Within HSE, LaAlTa2O8 (Imm2) is found to have a computed band gap of 4.53 eV. Within r²SCAN+D3(BJ), Hf3S2SeTe3 (R3) (remark: doubtful: the gap is so narrow that the bands may be crossed or inverted) is found to have a computed band gap of 0.07 eV. iodine trifluoride (Cmc2_1) was studied in HSE06+D3(BJ) (remark: doubtful: the cell's symmetry or starting geometry may have kept it from a lower structure), where its computed band gap equals 3.63 eV. Within PBEsol+D3(BJ), BeZnGe2As4 (I-42m) is found to have a computed band gap of 0.00 eV.